First-principles data

| Formula | Case | Functional | Remark | Valence band maximum below the vacuum level [eV] |
|---|---|---|---|---|
| HfSn3S7Se | two-dimensional structure, on the lattice of TiSn3S7Se | HSE03 | - | 6.96 |
| PtPI | two-dimensional structure, +2% biaxial strain in its plane | DFT (PBEsol) | doubtful | 4.33 |
| SnSb2Te4 | two-dimensional structure, +6% uniaxial strain in its plane, at right angles to a shortest lattice vector, other dimensions held | DFT (PBEsol) | - | 4.96 |
| ordered W0.5Mo0.5S2 | two-dimensional structure, +2% biaxial strain in its plane | DFT-LDA | - | 5.95 |
| Mo2SSe3 | sheet, +4% uniaxial strain along a shortest lattice vector | r2SCAN meta-GGA | doubtful | 5.54 |
| ordered Sn0.5Ge0.5Se0.5Te0.5 | two-dimensional structure, +1.6% uniaxial strain along a shortest lattice vector, other dimensions held | HSE06@PBE | doubtful | 4.11 |
| InGaSSe | sheet, -1% biaxial strain in its plane | MS2 | doubtful | 5.83 |
| ordered CrI0.5Br2.5 | two-dimensional structure, +1% biaxial strain in its plane | DFT (PBE) | doubtful | 5.95 |
| PbSe | sheet | rev-vdW-DF2 | - | 4.54 |
| CdMnCl4 | two-dimensional structure, -1% uniaxial strain in its plane, at right angles to a shortest lattice vector | DFT (PBEsol) | - | 6.22 |
| Pb5SnO6 | two-dimensional structure | HSE06@PBE | doubtful | 4.88 |
| GeSb2Se4 | two-dimensional structure | rev-vdW-DF2 | doubtful | 5.81 |
| BN | sheet | PBEsol+D3(BJ) | - | 5.89 |
| WSeTe | two-dimensional structure, +2.4% biaxial strain in its plane | DFT (PBEsol) | - | 4.93 |
| GeYSbSe4 | two-dimensional structure, on the lattice of GeBiSbSe4 | rev-vdW-DF2 | - | 6.14 |
| WSSe | two-dimensional structure, +1.6% biaxial strain in its plane | HSE06@PBE | doubtful | 5.92 |
| AuHO2 | two-dimensional structure, -0.75% uniaxial strain along a shortest lattice vector | DFT-LDA | doubtful | 6.20 |
| GaS (gallium(II) sulfide) | two-dimensional structure | MS2 | - | 6.47 |
| PbO (lead(II) oxide) | two-dimensional structure, +1.5% biaxial strain in its plane | WC | - | 4.63 |
| BiSbSe2Te | two-dimensional structure, +4% uniaxial strain along a shortest lattice vector | RPBE | - | 5.29 |
| MoSSe | two-dimensional structure, +3% biaxial strain in its plane | DFT (PBEsol) | doubtful | 5.40 |
| CoBr2 | sheet, on the lattice of CoCl2 | HSE06 hybrid DFT | doubtful: this k-mesh is coarse for a metal | 6.84 |
| ordered Sn0.5Ge0.5Bi2Te4 | two-dimensional structure, +2% uniaxial strain along a shortest lattice vector, other dimensions held | DFT (PBEsol) | - | 5.01 |
| CaO (calcium oxide) | two-dimensional structure | SCAN | - | 3.96 |
| GeSe (germanium selenide) | two-dimensional structure, -1.6% uniaxial strain in its plane, at right angles to a shortest lattice vector | optB88-vdW | doubtful | 6.20 |
| MgPbO2 | two-dimensional structure, -3% biaxial strain in its plane | PBE0@PBE | doubtful | 5.37 |
| AsSbSTe2 | two-dimensional structure, +3% biaxial strain in its plane | AM05 | doubtful | 5.86 |
| AgBr (silver bromide) | two-dimensional structure | DFT (PBE) | - | 6.42 |
| Bi2Se2Te | two-dimensional structure | r2SCAN meta-GGA | - | 6.19 |
| GeBiSbTe4 | sheet | r2SCAN meta-GGA | doubtful | 4.66 |
| VReS4 | sheet | DFT (PBE) | - | 5.63 |
| MoO2 (molybdenum dioxide) | two-dimensional structure | DFT (PBE) | - | 6.68 |